compound; symmetry; system; theory; remark; result
ScTiCu2; Pmm2; -; PW91; doubtful: it includes the strain energy of another functional's geometry; formation energy -0.12 eV per atom
monoclinic TiSiO₄; C2, monoclinic; (001) in-plane biaxial strain of +1.5%, no out-of-plane cell relaxation; PBE; -; "mean distance to the nearest neighbour 1.695 Å; shortest distance from Ti to its first shell of neighbours 1.829 Å; longest distance from Ti to its first shell of neighbours 1.834 Å"